First-principles data

NbTa₃C₃ (space group Cm) was studied in PBEsol, where its DOS near E_F (about ±0.4 eV) equals 0.324 states/eV per atom.
Ge(Al) (site 1 of 2) in ScAl₃ (scandium trialuminide) (space group P4/mmm) (4.17% Ge doping, -1.5% biaxial strain in the (001) plane) was studied in RPBE, where its DOS near E_F (about ±0.4 eV) equals 0.343 states/eV per atom.
Within r²SCAN+rVV10, W₃TaSe₄Te₄ (space group P3m1) is found to have a DOS near E_F (about ±0.4 eV) of 0.207 states/eV per atom.
Neutral Cuᵢ in TaWS₃Se (space group P3m1) (supercell of 36 atoms) was studied in LDA, where its DOS near E_F (about ±0.4 eV) equals 0.438 states/eV per atom.
Si₄CGe₃ (space group Amm2) was studied in PBEsol, where its DOS near E_F (about ±0.4 eV) equals 0.146 states/eV per atom.
Within r2SCAN, B(Si) in ordered Sn₀.₂₅Si₀.₂₅Ge₀.₅ (space group R3m) (25% B-doped) is found to have a DOS near E_F (about ±0.4 eV) of 0.139 states/eV per atom.
Within PBE, neutral V(Sb) in filled skutterudite Os₄EuSb₁₂ (supercell of 34 atoms) (remark: doubtful) is found to have a DOS near E_F (about ±0.4 eV) of 0.486 states/eV per atom and a DOS spin polarization near E_F of 35.91 %.
Ti(Zr) in C15 Mo₂Zr (1 in every 8 substituted) was studied in r2SCAN, where its DOS near E_F (about ±0.4 eV) equals 0.573 states/eV per atom.
Within r2SCAN, ordered Al₀.₇₅In₀.₂₅ (space group Pm3̄m) is found to have a DOS near E_F (about ±0.4 eV) of 0.418 states/eV per atom and a ΔE_mix vs. Fm3̄m Al and Fm3̄m In of 176.3 meV/atom.
Cl(O) (next to 1 Ta and 2 V) in VTaO₄ (space group Cmmm) (6.25% Cl-doped) was studied in PBEsol, where its DOS near E_F (about ±0.4 eV) equals 0.398 states/eV per atom, its DOS spin polarization near E_F equals 70.76 %, its total magnetic moment per cell equals 8.816 Bohr magnetons and its highest spin magnetic moment among all atomic sites equals 1.462 Bohr magnetons.
Within PBEsol, Sn₄Ag₄La₃ (space group Immm) is found to have a DOS near E_F (about ±0.4 eV) of 0.303 states/eV per atom.
Within r2SCAN, Ta substituting for Nb (site 1 of 2) in Nb4TiN5 (space group I4/mmm) (1 in 20) is found to have a DOS near E_F (about ±0.4 eV) of 0.400 states/eV per atom.
Zn(Al) (10-fold site) in Al₄CuRu (space group R3̄m) (25% Zn-doped) was studied in LDA, where its DOS near E_F (about ±0.4 eV) equals 0.447 states/eV per atom.
Hf2CN (space group R-3m) was studied in PBE, where its DOS near E_F (about ±0.4 eV) equals 0.204 states/eV per atom.
Within PBE, ordered SnAs₀.₇₅P₀.₂₅ (space group Pm3̄m) is found to have a DOS near E_F (about ±0.4 eV) of 0.341 states/eV per atom.
A two-dimensional (2D) nanosheet of CuO (cupric oxide) was studied in PBE (remark: doubtful: the average over energy may be far from the value at the Fermi level itself, and can even change the other way), where its DOS near E_F (about ±0.4 eV) equals 0.435 states/eV per atom.